amorphous InGaZnO4, Ga atom (bonded to 5 O; 3.34 Å from the defect) at an O vacancy holding one H (charge +1; as H on metal; the missing O was bonded to 3 In and 1 Zn; nearest metals In at 2.1 Å, In at 2.3 Å, In at 2.4 Å, Zn at 2.4 Å and Zn at 3.0 Å) / DFT (r2SCAN) (remark: not checked against measurements; a learned potential made the glass; without the cell's charged background, about 0.2 eV higher per unit of positive charge; with the core hole its sign may differ) / initial-state chemical shift of the Ga 1s binding energy from its mean in the defect-free film 0.47 eV / initial-state Ga 1s core-level binding energy shift relative to the same atom in the defect-free structure 0.18 eV